Calculated properties

crystal, case, functional, remark, defect level (+1/0) measured from the valence band edge of monoclinic HfO2 [eV], defect level (0/-1) measured from the valence band edge of monoclinic HfO2 [eV]
an O vacancy with added H near the interface of monoclinic HfO2(001) on amorphous SiO2, 0.5 Å into the monoclinic HfO2 from interface 2, TASK, one site in one model; a metastable level in HSE06; the same calculation in HSE06 missed its lab check, 4.27, 3.67